Crystal  Case  Functional  Remark  In 1s XPS binding energy shift (initial-state approximation) referenced to the mean of all In sites in the defect-free film [eV]  Initial-state In 1s core-level binding energy shift relative to the same atom in the defect-free structure [eV]
amorphous In-Ga-Zn-O (In:Ga:Zn = 3:2:1)  In atom (bonded to 5 O; 3.57 Å from the defect) at interstitial H (charge -1; as a hydroxyl; nearest metals Zn at 2.2 Å, Zn at 2.4 Å, Zn at 2.5 Å, In at 3.0 Å and In at 3.1 Å)  DFT-r2SCAN  not checked against measurements; a learned potential made the glass; the structure isn't a minimum in HSE06; it may ionize in a larger cell; metals trap two of the electrons, and in HSE06 such forms are almost never as stable as charge +1; without the cell's charged background, about 0.2 eV higher per unit of positive charge; with the core hole its sign may differ  -0.24  -0.07
In-Ga-O in the amorphous phase (In:Ga at. ratio 3:1)  In atom (bonded to 6 O; 2.97 Å from the defect) at interstitial H (charge -1; as a hydroxyl; nearest metals Ga at 2.4 Å, In at 2.6 Å, In at 2.7 Å, In at 2.8 Å and In at 2.9 Å)  DFT-r2SCAN  not checked against measurements; a learned potential made the glass; metals trap two of the electrons, and in HSE06 such forms are almost never as stable as charge +1; includes a lasting rearrangement of the glass; without the cell's charged background, about 0.2 eV higher per unit of positive charge; with the core hole its sign may differ  -0.15  0.14
In-Zn-O in the amorphous phase (In:Zn at. ratio 2:1)  In atom (bonded to 5 O; 2.73 Å from the defect) at an O vacancy (charge +2; the missing O was bonded to 3 In and 1 Zn; nearest metals In at 2.3 Å, Zn at 2.4 Å, In at 2.7 Å, In at 2.8 Å and In at 3.0 Å)  DFT-r2SCAN  not checked against measurements; a learned potential made the glass; includes a lasting rearrangement of the glass; without the cell's charged background, about 0.2 eV higher per unit of positive charge; with the core hole its sign may differ  0.18  0.20